With HSE06 hybrid DFT, we obtain for a near-interface H_i at the GaN(0001)/Al$_2$O$_3$ interface (5.1 Å into the GaN from interface 2, the N face, (000-1), of GaN against Al2O3, bonded to 1 N at charge +1, bonded to 3 Ga at charge -1) (remark: one site in one model; this method missed its lab check) a transition level above valence band of GaN (+1/-1) of 2.95 eV, a transition level below conduction band of GaN (+1/-1) of 0.26 eV, a transition level above valence band of amorphous Al2O3 (+1/-1) of 4.44 eV and a transition level below conduction band of amorphous Al2O3 (+1/-1) of 1.00 eV. Calculations on an O vacancy near the interface of a SiO$_2$ layer on the polar faces of GaN (4.8 Å into the amorphous SiO2 from interface 2, the N face, (000-1), of GaN against SiO2, at a site bonded to 2 Si) with HISS (remark: one site in one model; a nearby site is lower; a lower state of another sort isn't counted; the same calculation in HSE06 missed its lab check) yield a transition level above valence band of GaN (+2/0) of 1.61 eV.